Computed values

With PET-OMat-S (machine-learned potential), we obtain for AgCu5Sb2 (space group Amm2, orthorhombic) (biaxial ε_∥ = -2%, (001) plane) a mean atomic volume of 15.9 Å³/atom. Calculations on YAP (yttrium monoaluminate) with AM05 (remark: doubtful: it includes the strain energy of another functional's geometry) yield a relative energy vs. the Pm-3m polymorph of -133.8 meV per atom. With PET-OMat-S (machine-learned potential), we obtain for Pb3Bi2 (space group P-3m1, trigonal) (remark: doubtful: it relaxed to a cell whose proportions differ from the given one's by over 8%) a lowest optical phonon frequency at Γ (imaginary shown as negative) of 33.40 1/cm. Calculations on MgAl2HfO6 (space group Imm2, orthorhombic) with PBE0@PBE yield a calculated bandgap of 6.50 eV. Calculations on Tl2SeBr6 (space group Fm-3m, cubic) with LDA yield a conduction-band effective mass of 0.33 m₀. Calculations on LaLuSc2O6 (space group Pm, monoclinic) with PBE (remark: doubtful) yield a reciprocal of the direction-averaged inverse hole effective mass of 1.399 m₀. Calculations on BaMnPd2 (space group P4/mmm, tetragonal) (constrained to the BaMnAu2 lattice) with PBEsol yield a mean density of states in a window of roughly ±0.2 eV centred on E_F of 0.490 states/eV per atom, an avg. Fermi velocity v_F of 4.475 10⁵ m/s, a spin polarization near E_F of 11.09 % and a maximum local spin moment of 4.076 μ_B. With PBEsol, we obtain for Zr2Zn (space group I4/mmm) a mean density of states in a window of roughly ±0.2 eV centred on E_F of 1.045 states/eV per atom and an avg. Fermi velocity v_F of 3.621 10⁵ m/s.